compound; space group; case; functional; remark; result
RhCu2Al3; P4/mmm; (101) surface, 11.4 Å film; HSE; doubtful: it includes the strain energy of another functional's geometry; surface energy 1.57 J/m²
(100) ZnScMg2 surface; I4/mmm; 6.8 Å film; DFT-LDA; -; density of states within about 0.2 eV of the Fermi level 0.883 states/eV per atom